Simulation summary

Formula & Space group & Case & Method & Remark & Result \\
\hline
monoclinic Cr2 Ga1 Na1 O8 & No. 12 & +2.4% (100) biaxial strain & PBEsol & doubtful & hole eff. mass (directional harmonic avg.) 2.222 m0 \\
cubic Bi4 Co3 Ir1 Ti4 & No. 215 & - & LDA+U & - & hole eff. mass (directional harmonic avg.) 0.627 m0; median of the energy distribution of optical transitions 2.572 eV \\
orthorhombic Cl1 H3 Sn1 & No. 36 & - & rVV10 & - & hole eff. mass (directional harmonic avg.) 1.375 m0 \\
orthorhombic Ga2 N5 Sc1 Y2 & No. 44 & - & PBEsol & - & hole eff. mass (directional harmonic avg.) 2.889 m0; GH 35.85 GPa; Young's modulus E in the Hill approximation 99.09 GPa; Poisson's ratio (Voigt–Reuss–Hill average) 0.382; longitudinal sound speed in the polycrystalline material 6.137 km/s \\
Sr2Nb2O7 & C2/m & - & SCAN+rVV10 & - & hole eff. mass (directional harmonic avg.) 1.992 m0 \\
orthorhombic Br1 F3 Ge1 & No. 36 & at 3 GPa & HSE06+D3 & doubtful & hole eff. mass (directional harmonic avg.) 2.539 m0 \\
tetragonal O6 Pb1 Sr1 Ti2 & No. 123 & at 4 GPa & optB88-vdW & doubtful & hole eff. mass (directional harmonic avg.) 1.463 m0 \\
rhombohedral Mg3 Se8 V2 & No. 166 & - & r2SCAN & - & hole eff. mass (directional harmonic avg.) 0.440 m0 \\
monoclinic Bi1 O8 Sb1 Sr1 Zr1 & No. 8 & - & PBEsol & - & hole eff. mass (directional harmonic avg.) 2.569 m0 \\
orthorhombic I2 Li5 N1 & No. 71 & constrained to the Li₅NBr₂ lattice & PBEsol+D3(BJ) & doubtful & hole eff. mass (directional harmonic avg.) 1.959 m0 \\
cubic double perovskite Sr₂AlNbO₆ & - & +0.75% (111) biaxial strain & BEEF-vdW & - & hole eff. mass (directional harmonic avg.) 1.202 m0 \\
orthorhombic Mg2 Mo1 O5 & No. 63 & at 10 GPa & r2SCAN & - & hole eff. mass (directional harmonic avg.) 1.586 m0 \\
monoclinic Br5 P1 Sr4 & No. 12 & - & r2SCAN & - & hole eff. mass (directional harmonic avg.) 0.968 m0; GH 11.29 GPa; Young's modulus E in the Hill approximation 28.25 GPa; Poisson's ratio (Voigt–Reuss–Hill average) 0.251; longitudinal sound speed in the polycrystalline material 3.066 km/s \\
Li2Ba2SbBi & P-6m2 & - & mBJ & - & hole eff. mass (directional harmonic avg.) 0.273 m0 \\
monoclinic In1 Sb1 Se3 & No. 9 & - & LDA & - & hole eff. mass (directional harmonic avg.) 0.505 m0 \\
monoclinic Br2 C4 F6 Te1 & No. 15 & at 3 GPa & rVV10 & - & hole eff. mass (directional harmonic avg.) 1.756 m0 \\
Ca2Al2S5 & P-3m1 & - & LDA & - & hole eff. mass (directional harmonic avg.) 0.685 m0 \\
trigonal Ba₂CN₂H₂ & No. 164 & - & rMGGAC & - & hole eff. mass (directional harmonic avg.) 1.527 m0 \\
orthorhombic Hg2 Pb1 Se6 Zn3 & No. 25 & - & PBEsol & - & hole eff. mass (directional harmonic avg.) 0.831 m0; median of the energy distribution of optical transitions 3.699 eV \\
Mo3Si5Ge & C2 & - & HSE06 & doubtful & hole eff. mass (directional harmonic avg.) 0.481 m0 \\
CdZn4Se5 & I-4m2 & - & MS2 & - & hole eff. mass (directional harmonic avg.) 0.269 m0 \\
rhombohedral Br1 F2 Na1 & No. 166 & at 15 GPa & r2SCAN & doubtful & hole eff. mass (directional harmonic avg.) 0.796 m0 \\
Cd3MgZn2Se5Te & Cm & +2.25% shear strain between [100] and [010] & r2SCAN & - & hole eff. mass (directional harmonic avg.) 0.309 m0; energy relative to the unstrained structure 0.579 meV/atom; shearing stress (τ) 0.311 GPa \\
rhombohedral Ba1 Ge1 O8 S2 & No. 166 & - & PBEsol & - & hole eff. mass (directional harmonic avg.) 1.699 m0 \\